Computed values

[PBEsol ΔSCF on r2SCAN+rVV10 geometries] GaAs(110) (clean surface), surface As atom (bonded to 3 Ga, and to Al of the adsorbate; 0.2 Å below the adsorbate-free surface's top heavy atom) beside intact adsorbed AlMe3, adsorbed at an areal density of 0.74/nm² (remark: its lab check passed, but had no case like this): As 3d5/2 chemical shift referenced to the substrate's own As 3d5/2 line = 0.20 eV
[r2SCAN ΔSCF on r2SCAN+rVV10 geometries] fluorinated monoclinic HfO₂(1̄11) surface (18.3 F/nm²), As atom (bonded to 3 H, and to Hf of the surface) of intact adsorbed AsH3, adsorbed at an areal density of 0.76/nm² (remark: not checked against measurements; the surface is metastable, as it has a lower form; a bond of the surface opens): As 3d5/2 core-level shift with respect to As bound to 3 H atoms in gaseous AsH₃ = 0.24 eV, initial-state As 3d5/2 chemical shift referenced to As bonded to 3 H atoms in the free AsH₃ molecule = 1.72 eV, final-state term of ΔBE(As 3d5/2) vs. gas-phase AsH₃ (reference As bonded to 3 H) = -1.48 eV
[PBEsol ΔSCF on r2SCAN+rVV10 geometries] β-Si₃N₄ (0001) surface without adsorbates, As atom (bonded to 3 H, and to Si of the surface) of intact adsorbed AsH3, adsorbed at an areal density of 0.67/nm² (remark: not checked against measurements; the surface is metastable, as it has a lower form; at best metastable, as a reacted form is lower): As 3d5/2 core-level shift with respect to As bound to 3 H atoms in gaseous AsH₃ = 0.22 eV